Calculated properties

Q: What does PBE give for N2ScY (C2)?
A: The average bond length from Y to its 6 closest atoms is 2.395 Å.

Q: What does PBEsol give for a neutral Sc_{Y} center (site 2 of 2) in InN4ScY2 (R3m) (32-atom cell, from the pure elements)?
A: The defect formation enthalpy ΔHf is -0.2 eV.

Q: What does MACE-MPA-0 (machine-learned potential) give for Li2O6Si2Zn (P2)?
A: The K0 is 93 GPa.

Task: estimate the LDA result for a (100) slab of clinocervantite (O2Sb) (8.7 Å film).
Answer: surface formation energy 1.5 J m-2